DFT results

bare (111)-oriented palladium surface, surface Pd atom (bonded to 9 Pd, and to Ru of the adsorbate; 0.1 Å above the adsorbate-free surface's top heavy atom; one of 2 alike) beside intact adsorbed Ru(EtCp)2, coverage 0.95 per nm² by r2SCAN+rVV10 (remark: partly dissociated, with a bond stretched by over 18%) -> shortest bond length Pd-Pd 2.71 Å, longest bond length Pd-Pd 2.84 Å, bond length Pd-Ru (to the adsorbate) 2.68 Å